Within DFT (PBEsol), Pd<sub>3</sub>AgCu<sub>2</sub>Au<sub>2</sub> in #160 (lattice parameters set to Ni<sub>3</sub>AgCu<sub>2</sub>Au<sub>2</sub> values) is found to have a density of states within about 0.2 eV of the Fermi level of 0.357 states/eV per atom.
Within DFT (PBEsol), Ga<sub>5</sub>Bi<sub>2</sub>AsSb<sub>2</sub> in #119 is found to have a density of states within about 0.2 eV of the Fermi level of 0.048 states/eV per atom.
Pt<sub>5</sub>Ag<sub>3</sub> in #166 was studied in DFT (PBEsol) (remark: doubtful), where its density of states within about 0.2 eV of the Fermi level equals 0.676 states/eV per atom.
Within r2SCAN+rVV10, MnNi<sub>2</sub>Al<sub>4</sub> in #166 (lattice parameters set to MnPt<sub>2</sub>Al<sub>4</sub> values) is found to have a density of states within about 0.2 eV of the Fermi level of 0.329 states/eV per atom, a spin polarisation near the Fermi level of 23.66 % and a largest spin moment on one atom of 3.638 μB.
Within HSE06 hybrid DFT, Ba<sub>3</sub>Ag<sub>3</sub>AuIn<sub>2</sub> in #8 ((100) in-plane biaxial strain of +1%) is found to have a density of states within about 0.2 eV of the Fermi level of 0.504 states/eV per atom.
RuPdP in #216 was studied in r2SCAN+rVV10, where its density of states within about 0.2 eV of the Fermi level equals 0.376 states/eV per atom and its mean Fermi velocity equals 7.522 10⁵ m/s.
Within rev-vdW-DF2, scandium digermanide in #63 is found to have a density of states within about 0.2 eV of the Fermi level of 0.406 states/eV per atom.
HgCu<sub>8</sub> in #139 was studied in DFT (PBEsol), where its density of states within about 0.2 eV of the Fermi level equals 0.303 states/eV per atom, its shear modulus (Hill average) equals 48.35 GPa, its Young's modulus (Hill average) equals 131.4 GPa, its elastic constant C11 equals 228.4 GPa, its elastic constant C12 equals 96.42 GPa and its elastic constant C13 equals 139.2 GPa.